DFT results

[r2SCAN+rVV10] Ti2GaN (10-10) (P6_3/mmc)/TiPtSn (110) (F-43m) junction (remark: this method failed a lab check: work of separation): separation work = 1.97 J/m^2
[r2SCAN+rVV10 with HSE06 band edges] Ti2AlN (0001) (P6_3/mmc) contact to AgTaF6 (001) (P4_2/mcm) (remark: this method failed a lab check: a barrier's change between two metals on one substrate): electron injection barrier = 1.06 eV, hole injection barrier = 4.14 eV
[r2SCAN+rVV10] SnSb2Te4 on InSe: adhesion energy = 13.10 meV/Å², interface spacing = 3.559 Å, interface dipole Δ = -0.051 eV
[r2SCAN with HSE06 band edges] Pd2As–6H-SiC (0001) interface (remark: this method failed its lab check): electron injection barrier = 1.18 eV, hole injection barrier = 1.73 eV
[HSE06 + spin-orbit coupling] Si/Si0.25Ge0.75 on Si0.75Ge0.25(001): band offset CBM(Si0.25Ge0.75) − CBM(Si) = 0.428 eV, band offset VBM(Si) − VBM(Si0.25Ge0.75) = -0.661 eV, calculated band gap Eg of Si = 0.961 eV, calculated band gap Eg of Si0.25Ge0.75 = 0.728 eV
[r2SCAN with hybrid band edges] amorphous Zr0.9Al0.1O1.95 gate dielectric on 4H-SiC (remark: a learned potential made the glass; this method failed a lab check: barrier for electrons): conduction-edge offset (Zr0.9Al0.1O1.95 minus 4H-SiC) = 0.43 eV
[r2SCAN+rVV10] CdSnAs2 (110) (I-42d)/SiO2 (100) (P4_12_12) junction: minimum interfacial distance = 1.83 Å
[r2SCAN+rVV10] Im-3m Cr(110) on Pm-3m CoAl(110): separation work = 5.85 J/m^2, minimum interfacial distance = 2.52 Å, contact potential across the interface = 0.13 eV